tetragonal Th<sub>2</sub>Si [I4/mcm, #140] / r²SCAN+SOC / N(E) within ~0.2 eV of E<sub>F</sub>: 0.662 states/eV per atom